Simulation summary

PBEsol gives hexagonal calcium aluminum germanide (Ca2Al3Ge) (P-6m2) an electronic density of states near the Fermi level (within about 0.2 eV) of 0.545 states/eV per atom, a ħω_p (directional average) of 4.096 eV, a basal-plane Drude plasma energy ħω_p of 4.625 eV, an intraband plasma energy for polarisation parallel to the c axis of 2.747 eV, a direction-averaged resistivity scaling figure of merit (ρ0λ) of 16.08 10⁻¹⁶ Ω m² and a (ρλ)_ab of 13.09 10⁻¹⁶ Ω m².
HSE03+SOC predicts that monoclinic Ge3Pb3C2 (Cm) has an electronic density of states near the Fermi level (within about 0.2 eV) of 0.208 states/eV per atom.
r2SCAN+D3(BJ) predicts that monoclinic HfZrSe2Te2 (C2/m) has an electronic density of states near the Fermi level (within about 0.2 eV) of 0.090 states/eV per atom.
r2SCAN+SOC predicts that Ru7Al (P-6m2) has an electronic density of states near the Fermi level (within about 0.2 eV) of 0.760 states/eV per atom.
r²SCAN predicts that cubic magnesium yttrium carbide (MgY3C) (Pm-3m) (in the MgY3O lattice) has an electronic density of states near the Fermi level (within about 0.2 eV) of 1.224 states/eV per atom.
HSE06 predicts that ScNi5 (Cmmm) has an electronic density of states near the Fermi level (within about 0.2 eV) of 0.260 states/eV per atom, a DOS spin polarization near EF of -25.10 % and a max. atomic spin moment ms of 0.894 μ_B.
PBEsol predicts that Pd2CuSn4 (R-3m) (at 4 GPa) has an electronic density of states near the Fermi level (within about 0.2 eV) of 0.347 states/eV per atom.
optB86b-vdW predicts that VCrW (I4mm) has an electronic density of states near the Fermi level (within about 0.2 eV) of 0.472 states/eV per atom and a Fermi-surface average of vF of 6.137 10⁵ m/s.
r2SCAN+D3(BJ) predicts that InSe (I4/mmm) has an electronic density of states near the Fermi level (within about 0.2 eV) of 0.058 states/eV per atom and an energy per atom referenced to the R3m structure of 45.99 meV/atom.
r²SCAN predicts that Zr2PdAu3 (P4mm) has an electronic density of states near the Fermi level (within about 0.2 eV) of 0.384 states/eV per atom.
r²SCAN predicts that trigonal MgYSiGe2 (P3m1) has an electronic density of states near the Fermi level (within about 0.2 eV) of 0.288 states/eV per atom, a ħω_p (directional average) of 4.265 eV, a basal-plane Drude plasma energy ħω_p of 5.179 eV, a direction-averaged resistivity scaling figure of merit (ρ0λ) of 21.98 10⁻¹⁶ Ω m² and a (ρλ)_ab of 14.96 10⁻¹⁶ Ω m².
PBEsol gives tetragonal nickel germanide (P4/nmm) ((110) in-plane biaxial strain of -1.5%) an electronic density of states near the Fermi level (within about 0.2 eV) of 0.325 states/eV per atom, a Fermi-surface average of vF of 5.750 10⁵ m/s, a strain energy Es of 7.145 meV/atom and a half-trace of the in-plane stress tensor (compression negative) of -6.069 GPa.
vdW-DF-cx predicts that orthorhombic V-Rh-Cu compound VRh2Cu (Ama2) (in the VRh2Pt lattice) has an electronic density of states near the Fermi level (within about 0.2 eV) of 0.639 states/eV per atom.
PBEsol gives monoclinic Nb-W-Mo compound NbW4Mo (C2/m) an electronic density of states near the Fermi level (within about 0.2 eV) of 0.405 states/eV per atom, a polycrystalline shear modulus in the Voigt-Reuss-Hill approximation of 133.2 GPa, a Hill-averaged Young's modulus of 346.7 GPa, a Poisson's ratio (Voigt–Reuss–Hill average) of 0.302, a longitudinal wave velocity of the polycrystalline aggregate of 5.395 km/s and a shear sound speed (polycrystalline) of 2.875 km/s.
HSEsol gives orthorhombic yttrium nickel boride (YNiB2) (Amm2) ([100] axis strained uniaxially by +1.5%) an electronic density of states near the Fermi level (within about 0.2 eV) of 0.348 states/eV per atom, a Fermi-surface average of vF of 3.982 10⁵ m/s, a strain energy Es of 1.753 meV/atom and a longitudinal stress in uniaxial tension (+) or compression (−) of 2.750 GPa.
SG4 predicts that hexagonal La-Ni-Cu compound LaNi3Cu2 (P6/mmm) has an electronic density of states near the Fermi level (within about 0.2 eV) of 0.578 states/eV per atom.
PBEsol predicts that trigonal GaB2NSb2 (P3m1) (in the GaB2NAs2 lattice) has an electronic density of states near the Fermi level (within about 0.2 eV) of 0.122 states/eV per atom.
WC gives rhombohedral Ti-Mo-Ir-Al compound Ti3Mo3IrAl (R3) an electronic density of states near the Fermi level (within about 0.2 eV) of 0.758 states/eV per atom.
r²SCAN gives tetragonal ditungsten boride (I4/mcm) ((110) in-plane biaxial strain of -0.75%) an electronic density of states near the Fermi level (within about 0.2 eV) of 0.529 states/eV per atom, a strain energy Es of 2.706 meV/atom and a half-trace of the in-plane stress tensor (compression negative) of -4.934 GPa.
r²SCAN predicts that cubic platinum palladium silicide (PtPdSi) (F-43m) has an electronic density of states near the Fermi level (within about 0.2 eV) of 0.447 states/eV per atom and a Fermi-surface average of vF of 6.694 10⁵ m/s.
LDA predicts that half-Heusler LiAlGe (in the LiAlSi lattice) has an electronic density of states near the Fermi level (within about 0.2 eV) of 0.032 states/eV per atom.
HSE06 predicts that BaCu2P4 (I4/mmm) has an electronic density of states near the Fermi level (within about 0.2 eV) of 0.261 states/eV per atom.
BEEF-vdW predicts that Ti2V2C3N (Cmmm) has an electronic density of states near the Fermi level (within about 0.2 eV) of 0.459 states/eV per atom.
PBEsol predicts that tetragonal calcium rhodium phosphide (CaRhP) (I41md) has an electronic density of states near the Fermi level (within about 0.2 eV) of 0.448 states/eV per atom, a polycrystalline shear modulus in the Voigt-Reuss-Hill approximation of 38.34 GPa, a Hill-averaged Young's modulus of 103.1 GPa, a C11 of 152.8 GPa, a C12 of 63.36 GPa and a C13 of 95.37 GPa.